Calculated properties

With transition-state theory on optB88-vdW//r2SCAN+rVV10, we obtain for bis(acetylacetonato)dicarbonylruthenium adsorbed on Cu(111) (clean surface) (1.48 nm² cell, gas at 10 Pa) (remark: not checked against measurements; the adsorbed molecule has a nearly broken bond) a log10 of the equilibrium fractional coverage by the intact molecule, ignoring reactions (250 °C) of -1.4.